Calculated properties

Sc$_2$SnF$_8$ [P4/nmm] / r2SCAN+rVV10 / formation energy -3.75 eV/atom
Ba2CrF6 [P21/c] / r2SCAN+U / formation energy -3.64 eV/atom
Rb2VCl4 [Cmcm] / r2SCAN+rVV10 / cell volume per atom 28.0 Å^3/atom
Ag₃AuTe₂ [P2₁] / r2SCAN+rVV10 / crystallographic density D$_x$ 9.28 g/cm^3 / signed distance to the hull of all other phases (positive above) 25 meV per atom / cohesive energy of the solid 3.11 eV/atom; vs experimental value: Ag3AuTe2 (petzite, cubic, I4132): density = 8.7 g/cm³
LiPtAl$_2$ [Fm$\bar{3}$m] / r²SCAN / bulk elastic modulus 137 GPa
Ba3Br2F4 [I4/mmm] / PBE0 / formation energy -3.57 eV/atom
wolframite InNbO$_4$ / r2SCANh / net spin moment 0.00 μ_B/atom
HPO3 [Pbcm] / HSE06 / theoretical min. direct gap 8.16 eV
Ca$_4$Bi$_2$O [I4/mmm] / r²SCAN / crystallographic density D$_x$ 5.33 g/cm^3 / signed distance to the hull of all other phases (positive above) -73 meV per atom / cohesive energy of the solid 3.98 eV/atom
MnRuO$_4$ [P$\bar{4}$2$_1$m] / r2SCAN+U / formation energy -1.58 eV/atom
GaIrO$_4$ [Cmmm] / r²SCAN / formation energy -1.33 eV/atom
RbNbO3 [Imma] / r2SCAN+rVV10 / crystallographic density D$_x$ 3.61 g/cm^3 / signed distance to the hull of all other phases (positive above) 85 meV per atom / cohesive energy of the solid 5.91 eV/atom
delafossite AgCrO$_2$ / r²SCAN / highest magnetic moment on any atom 2.40 μB / saturation magnetisation μ_0M_s 0.00 T / min(E$_{non}$-FM) − E$_{FM}$ -13 meV per magnetic atom
Ho$_2$(BF$_4$)$_3$F$_3$ [Pc] / HSE06 (remark: 4f levels left out) / theoretical min. direct gap 9.59 eV
Cs3Sc2Sb3 [C2/m] / r2SCAN with spin-orbit coupling / r²SCAN spin-splitting energy ΔE at the VBM 0.000 meV / r2SCAN Rashba coefficient α$_R$ at the valence band maximum 0.00 eV Å / r2SCAN spin splitting at the conduction band minimum 0.000 meV / CBM Rashba splitting parameter calculated with r²SCAN 0.00 eV Å / valley splitting energy at the top of the valence band with the r2SCAN meta-GGA 0.000 meV
KCd$_2$GaTe$_4$ [I$\bar{4}$] / r²SCAN / net spin moment 0.00 μ_B/atom